Calculated properties

clean ruthenium (0001) versus OH-terminated amorphous SiO2 (4.1 OH/nm²), initial uptake of (2,4-dimethylpentadienyl)(ethylcyclopentadienyl)ruthenium after the inhibitor aniline (100 Pa; a full layer wherever it stays), partial pressure of the precursor: 10 Pa | transition-state theory on optB88-vdW//r2SCAN+rVV10 (no better than guessing on published processes) (remark: r2SCAN+rVV10 missed its lab check on sticking probabilities; first steps on ideal surfaces, not a film's selectivity; one patch of a glass that a learned potential made; the limits are for a further step that takes 1 s or no time; the slab has a lower form; this approach missed its lab check on selectivity; uptake on Ru(0001) may be too high; uptake on SiO2 is rough) | lower bound on the orders of magnitude by which uptake is faster on Ru(0001) than on SiO2 at 150 °C: 0.0 | upper limit of the common logarithm of the uptake rate on Ru(0001) divided by that on SiO2, 150 °C: 4.3